compound	case	theory	remark	forward reaction barrier [eV]	reverse barrier [eV]
an N dangling bond (backed by two Ga and one Al) near the interface of Si3N4 on the polar faces of Al0.25Ga0.75N	0.8 Å into the Al0.25Ga0.75N from interface 2, the N face, (000-1), of Al0.25Ga0.75N against Si3N4, total charge 0, reaction: N-H + H′2 → N-H′ + HH′	HISS	one path at one site in one model; more than one step, with one saddle converged; not checked against measurements	2.19	2.19